First-principles data

Te on O's site in alpha-Al2O3 (R-3c) (net spin 0 μB at charge +2 and 1 μB at charge +1) was studied in DD-r2SCAN (remark: such values missed their lab check), where its vertical emission energy if radiative (electron capture at charge +2) equals 3.69 eV, its vertical photoionization energy (electron release from charge +1) equals 7.50 eV, its vertical emission energy if radiative (hole capture at charge +1) equals 2.64 eV and its vertical photoionization energy (hole release from charge +2) equals 6.46 eV. V_{Al}–Ga_{Al} in wurtzite aluminum nitride (μ_tot(q = 0) = 3 μB, μ_tot(q = -1) = 2 μB) was studied in DD-r2SCAN (remark: such values missed their lab check), where its vertical emission energy if radiative (electron capture at charge 0) equals 3.43 eV, its vertical photoionization energy (electron release from charge -1) equals 4.86 eV, its vertical emission energy if radiative (hole capture at charge -1) equals 1.78 eV and its vertical photoionization energy (hole release from charge 0) equals 3.22 eV. Within r²SCAN, V_{O}–Sc_{Hf} in monoclinic hafnia (No. 14) (O site, CN = 4 (Hf), d_avg = 2.20 Å, M = 1 μB (q = 0), 0 μB (q = -1), metastable at q = 0) (remark: the host also self-traps holes; such energies were too low in their lab check) is found to have a vertical emission energy if radiative (hole capture at charge -1) of 2.32 eV and a vertical photoionization energy (hole release from charge 0) of 4.17 eV. Within HISS, F_{i}–Si_{C} in 4H-silicon carbide (No. 186) (C k-site, spin moment 1 μB at q = +2, 0 μB at q = +1, not the ground-state structure at q = +2 but a metastable one) (remark: one charge is never the lowest (negative U); such values missed their lab check) is found to have a vertical emission energy if radiative (electron capture at charge +2) of 2.79 eV and a vertical photoionization energy (hole release from charge +2) of 0.89 eV. Within HSE, Tc on Si's site in α-quartz SiO2 (P3221) (net spin 1 μB at charge +2 and 2 μB at charge +1) (remark: such energies were too low in their lab check) is found to have a vertical emission energy if radiative (electron capture at charge +2) of 5.92 eV and a vertical photoionization energy (hole release from charge +2) of 1.90 eV. Within DD-r2SCAN, a Ga_{Ti} center in rutile titania (No. 136) (μ_tot(q = +1) = 2 μB, μ_tot(q = 0) = 1 μB) (remark: depends on the cell's size; such values missed their lab check) is found to have a vertical emission energy if radiative (electron capture at charge +1) of 1.75 eV.